Simulation summary

- Y5Au2 (No. 15): r2SCAN meta-GGA E_f -0.58 eV atom⁻¹
- Y3AlN2 (P63/mmc): r2SCAN meta-GGA bulk modulus K 109 GPa
- WRu2Zn (Fm-3m), (331) surface: r2SCAN meta-GGA surface energy per unit area 3.00 J/m2
- Ti4MoC4 (I4/m): r2SCAN meta-GGA E_f -0.81 eV atom⁻¹
- Ba2CuIrO6 (No. 87): r2SCAN meta-GGA maximum atomic magnetic moment μ_max 1.09 μB, magnetisation μ0M 0.00 T, energy by which FM order is favored over the best competing order -17 meV per magnetic atom
- KV3O7 (No. 59): r2SCAN+U E_f -2.42 eV atom⁻¹
- Y5ScN6 (No. 12): HSE06 hybrid DFT calculated minimum direct band gap 1.58 eV
- K2PO3F (No. 62): r2SCAN meta-GGA density ρ 2.59 g/cm^3, energy relative to the most stable decomposition products -17 meV/atom, atomisation energy per atom 4.68 eV atom⁻¹